Simulation summary

Crystal; Space group; System; Method; Remark; Result
Ti4CP2N; P-3m1; Sb dopant on a P site (Sb_P), sublattice concentration 1/8; r2SCAN; -; near-Fermi-level density of states (DOS, window half-width ≈ 0.4 eV) 0.418 states/eV per atom
Ru2Rh3CoAl6; I4/mmm; neutral vacant Rh site (Va_Rh) (14-fold site), 24 atoms/cell; PBEsol; -; near-Fermi-level density of states (DOS, window half-width ≈ 0.4 eV) 0.270 states/eV per atom
Ga4NP2Sb; P3m1; neutral Sb-on-N antisite, 32-atom cell; PBEsol; -; near-Fermi-level density of states (DOS, window half-width ≈ 0.4 eV) 0.131 states/eV per atom
titanium digermanide (TiGe2); P21/m; -; PBEsol; doubtful: the average over energy may be far from the value at the Fermi level itself, and can even change the other way; near-Fermi-level density of states (DOS, window half-width ≈ 0.4 eV) 0.388 states/eV per atom
Ti5Sb3; P63/mcm; -; PBEsol; -; "near-Fermi-level density of states (DOS, window half-width ≈ 0.4 eV) 1.008 states/eV per atom; degree of spin polarisation around EF 4.78 %; highest spin moment of any atom 0.223 μ_B"
Sc2IrCo; P4/mmm; neutral vacant Sc site (Va_Sc), 32 atoms/cell; r2SCAN; -; "near-Fermi-level density of states (DOS, window half-width ≈ 0.4 eV) 0.563 states/eV per atom; degree of spin polarisation around EF -29.71 %; highest spin moment of any atom 1.261 μ_B"
Ca3Pd4Al4; I-42m; Zn dopant on a Pd site (Zn_Pd), sublattice concentration 1/12; HSE06; -; near-Fermi-level density of states (DOS, window half-width ≈ 0.4 eV) 0.385 states/eV per atom
Ti2CoAl2; I4mm; -; PBEsol; -; near-Fermi-level density of states (DOS, window half-width ≈ 0.4 eV) 0.816 states/eV per atom
Ba5V5O14; P-3m1; -; LDA; -; "near-Fermi-level density of states (DOS, window half-width ≈ 0.4 eV) 0.428 states/eV per atom; degree of spin polarisation around EF 30.26 %; highest spin moment of any atom 1.569 μ_B"
SrAg2GeSi; I4mm; -; PBEsol; -; near-Fermi-level density of states (DOS, window half-width ≈ 0.4 eV) 0.311 states/eV per atom
AgIn2; Fm-3m; neutral vacant In site (Va_In), 24 atoms/cell; r2SCAN+SOC; -; near-Fermi-level density of states (DOS, window half-width ≈ 0.4 eV) 0.354 states/eV per atom
Sr2CuPAs; Cmc21; -; PBEsol; -; near-Fermi-level density of states (DOS, window half-width ≈ 0.4 eV) 0.525 states/eV per atom